First-principles data

At the GGA-PBEsol level, Si_{Al} (site 2 of 2) in Al3BN4 (space group P-42m, no. 111) (doped at 1 in 12, biaxially strained by +2.4% in the (001) plane) shows a cell length a of 4.297 Å, a lattice parameter c of 4.152 Å, an average distance from the dopant site to its 4 nearest neighbors of 1.745 Å and a ΔV_atom/V_atom of 1.371 %.
According to GGA-PBE, a (110)-oriented slab of TaB (thickness ≈ 11 Å, Nb substituted for the outermost Ta) has an electronic DOS in a window of about ±0.2 eV centered on the Fermi energy of 0.504 states/eV per atom.